Calculated properties

## TiN(111), with a full layer of O in the places of the next N, after adsorbing 6.5 F per nm², reaction 1/2 F2(g) → F(surface), periodic surface cell, 0.93 nm² in area
r2SCAN+rVV10 results
remark: not checked against measurements; a rebuilt layer, which a real surface needn't reach
average reaction energy from zero to this coverage: -3.81 eV
mean reaction energy between 3.2 nm⁻² and this coverage: -3.46 eV

## Si(100)-(2×1), with one OH and one H on each dimer, and every OH on the same side of the row, reaction O-H* + SiH3(NiPr2) → O-SiH3* + HNiPr2 (first ligand exchange), 1.18 nm² cell
rev-vdW-DF2//r2SCAN+rVV10 results
remark: not checked against measurements
initial-state adsorption energy ΔE_ads (negative if energetically favourable): -0.72 eV
reaction energy after byproduct desorption, relative to the separated reactants: -0.71 eV
ΔE_rxn from separated reactants to products still adsorbed on the surface: -1.07 eV
ΔE_des (gaseous product): 0.36 eV